DFT results

Calculations on the etch step (*Si)2SiF2 + HF(g) + HF(g) → (*Si)SiF3 + *SiH + HF(g) (HF breaking the Si-Si back bond, with a second HF as the proton's relay; once the site has reacted with 1 HF) on Si(100) 2×1 with both atoms of every dimer bearing one H (1.18 nm² cell) with transition-state theory on r²SCAN+rVV10 (remark: this method missed its lab check on barriers; other bonds change too) yield a log10 of the rate constant (s⁻¹) from the adsorbed state at 25 °C of -11.5, a log10 of the rate constant (s⁻¹) from the adsorbed state at 250 °C of -1.9 and a log10 of the rate constant (s⁻¹) from the adsorbed state at 600 °C of 3.2.